Calculated properties

Q: What does r2SCAN+rVV10 give for yttrium aluminum carbide (Y3AlC3) in Pmma, orthorhombic (face: (2 1 0))?
A: The E_surf of the energetically most favourable (210) termination is 1.24 J m-2 and the Φ_(210) (most stable termination) is 2.91 eV.